DFT results

Q: What does PBEsol give for the (10-10) surface of Co₂Sc (P6₃/mmc) (film thickness 8.2 Å)?
A: The electron work function is 3.43 eV.

Q: What does PBEsol give for Cu₅Sc (F-43m)?
A: The VRH Poisson's ratio is 0.340.

Task: estimate the r2SCAN result for the (110) surface of YSr₄Te₅ (I4/m) (film thickness 14.5 Å).
Answer: surface energy per unit area 0.52 J/m²

Task: estimate the r2SCAN+SOC result for GaZnTi (P-6m2).
Answer: density of states within about 0.4 eV of the Fermi energy 0.426 states/eV per atom

Task: estimate the r2SCAN result for PbHf₂C (P6₃/mmc).
Answer: density of states within about 0.2 eV of the Fermi energy 0.353 states/eV per atom

Task: estimate the r2SCAN result for a neutral vacancy on the oxygen sublattice (VO) in Mn₃O₄ (I4₁/a) (28-atom supercell, O-rich conditions).
Answer: E_f 4.45 eV

Q: What does HSE06 give for the (010) surface of CuCo₃Nb₂ (Ama2) (film thickness 4.1 Å)?
A: The calculated band-gap energy is 0.00 eV.

Task: estimate the PBEsol result for nickel incorporated on the aluminum sublattice (NiAl) (5-fold site) in Al₃Ag₂La₂ (C2/m) (1 of 12 replaced).
Answer: ΔE_sub 0.33 eV

Task: estimate the HSE06 result for the (001) surface of Al₂Zr₃O (P4₁32) (film thickness 3.7 Å).
Answer: calculated band-gap energy 0.00 eV

Task: estimate the r2SCAN result for bromine incorporated on the selenium sublattice (BrSe) (site 4 of 4) in Pt₅SSe₄Te₅ (P3m1) (1 of 12 replaced).
Answer: density of states within about 0.4 eV of the Fermi energy 0.372 states/eV per atom

Task: estimate the r2SCAN result for NiPt₂Co (Pmm2).
Answer: formation energy -0.09 eV atom⁻¹

Task: estimate the HSE06 result for the (100) surface of TiPt5 (Cmmm) (3.9 Å film).
Answer: electron work function 5.26 eV

Q: What does HSE06 give for the (100) surface of GeSiC (I-4m2) (film thickness 8.3 Å)?
A: The density of states within about 0.2 eV of the Fermi energy is 0.160 states/eV per atom.

Task: estimate the r2SCAN+SOC result for the (0001) surface of Ag₃Sc₂Mg₂ (R-3m) (film thickness 14.2 Å).
Answer: electron work function 3.70 eV

Task: estimate the PET-OMat-S (machine-learned potential) result for a neutral vacancy on the copper sublattice (VCu) in Cu₄Mg₈Ca (C2/m) (26-atom supercell, referenced to the pure elements).
Answer: E_f 1.04 eV

Q: What does PET-MAD-S 1.6 (machine-learned potential) give for a neutral vacancy on the fluorine sublattice (VF) (site 2 of 3) in AgFrF₅ (C2/m) (28-atom supercell, referenced to the pure elements)?
A: The E_f is 1.28 eV.

Task: estimate the r2SCAN result for lead incorporated on the cadmium sublattice (PbCd) in zinc-blende CdTe (1 of 16 replaced).
Answer: lattice parameter a 6.604 Å, mean dopant-site bond length (CN = 4) 3.105 Å and volume change per atom 2.140 %

Task: estimate the LDA result for Al₂AgTl₃F₁₀ (Pmm2).
Answer: calculated band-gap energy 3.22 eV

Q: What does PET-OMAD-S (machine-learned potential) give for AlInPSb (Cm)?
A: The polycrystalline shear wave velocity is 2.315 km s⁻¹ and the Debye temperature from elastic constants is 257.6 K.

Q: What does PBEsol give for NiRuSc₂ (Fm-3m)?
A: The C44 is 62.00 GPa, the VRH Poisson's ratio is 0.312, the speed of sound (longitudinal, polycrystalline) is 5.743 km s⁻¹, the polycrystalline shear wave velocity is 3.002 km s⁻¹ and the Debye temperature from elastic constants is 400.9 K.

Q: What does r2SCAN give for Li₄NaNBr₂ (R-3m)?
A: The m_e* is 0.34 m₀.

Q: What does r2SCAN give for the (010) surface of Ag₂BaTe₂ (Pnma) (film thickness 4.6 Å) (remark: doubtful: it includes the strain energy of another functional's geometry)?
A: The surface energy per unit area is 0.39 J/m².

Task: estimate the HISS result for the (11-20) surface of Sn₃TiSr (P6₃/mmc) (film thickness 3.5 Å) (remark: doubtful: it includes the strain energy of another functional's geometry).
Answer: surface energy per unit area 1.11 J/m²

Q: What does HSE06 give for a neutral vacancy on the lanthanum sublattice (VLa) in Mn₂LaBSi₂ (P4/mmm) (24-atom supercell)?
A: The density of states within about 0.4 eV of the Fermi energy is 0.240 states/eV per atom, the spin polarisation in the vicinity of the Fermi level is 7.88 %, the total spin moment per cell is 21.45 μB and the largest on-site spin moment is 2.962 μB.